First-principles data

Calculations on the reaction N-H* + Ru(tmm)(CO)3 → N-Ru(CO)3(tmm·H)* (Ru(tmm)(CO)3 = tricarbonyl(trimethylenemethane)ruthenium) on amorphous Si3N4 with 4.3 NH2 and 4.3 NH per nm² (1.16 nm² cell) with r²SCAN+rVV10 (remark: this method missed its lab check on barriers; its edge-sharing tetrahedra may be unusually reactive; one patch of a glass that a learned potential made; the reference surface relaxed to a lower form; the saddle may be that of another motion; the slab has a lower form) yield an energy of the transition state with respect to the separated reactants of 0.37 eV. Calculations on the reaction [C2H3O2]* + RuCpEt(CO)2 → [C2H3O2]Ru(C5H5)Et(CO)* + CO (RuCpEt(CO)2 = dicarbonyl(cyclopentadienyl)(ethyl)ruthenium) at a full inhibitor layer of acetic acid (bound by AcOH + OH* → C2H3O2* + H2O; 0.7 per nm²) on methylated amorphous SiO2 (a model of SiOCH), with 2.8 Si-CH3 and 1.4 OH per nm² (1.45 nm² cell) with r²SCAN+rVV10 (remark: not checked against measurements; an unconfirmed saddle; one patch of a glass that a learned potential made; the slab may have a lower form) yield an energy of the transition state with respect to the separated reactants of 1.98 eV and an energy barrier with respect to the adsorbed state of 2.57 eV. With optB88-vdW//r²SCAN+rVV10, we obtain for the reaction Hf(NMe2)4 → Hf(NMe2)3* + NMe2* (Hf(NMe2)4 = tetrakis(dimethylamido)hafnium) at a full inhibitor layer of butanal (bound by butanal → C4H7O* + ½ H2; 3.8 per nm²), less one molecule per cell, on bare Ru(0001) (1.57 nm² cell) (remark: not checked against measurements; a higher saddle may lie on the way; the inhibitors move aside, over an unknown barrier) an energy of the transition state with respect to the separated reactants of -1.16 eV, an energy barrier with respect to the adsorbed state of -0.28 eV and a ΔE‡ shift of the TS level by the inhibitor (inhibited − uninhibited, best site on each) of 1.40 eV. Calculations on the reaction O-H* + MoCl5 → O-MoCl4* + HCl at a full inhibitor layer of methanesulfonic acid (bound by MeSO3H + OH* → CH3SO3* + H2O; 3.6 per nm²) on amorphous Al₂O₃ film surface with an areal OH density of 7.2/nm² (1.11 nm² cell) with r²SCAN+rVV10 (remark: not checked against measurements; a surface atom is drawn up, over an unknown barrier; an unconfirmed saddle; one patch of a glass that a learned potential made; other bonds change too; the slab has a lower form) yield an energy of the transition state with respect to the separated reactants of 0.75 eV, an energy barrier with respect to the adsorbed state of 1.90 eV and a ΔE‡ shift of the TS level by the inhibitor (inhibited − uninhibited, best site on each) of 2.07 eV. Calculations on the reaction [C3H8N]* + HfCp(NMe2)3 → NMe2* + [C3H8N]Hf(C5H5)(NMe2)2* (HfCp(NMe2)3 = (cyclopentadienyl)tris(dimethylamido)hafnium) at a full inhibitor layer of trimethylamine (bound by NMe3 → C3H8N* + ½ H2; 3.4 per nm²), less one molecule per cell, on clean (110) facet of W (1.48 nm² cell) with rev-vdW-DF2//r²SCAN+rVV10 (remark: not checked against measurements) yield an energy of the transition state with respect to the separated reactants of 1.96 eV and an energy barrier with respect to the adsorbed state of 2.88 eV.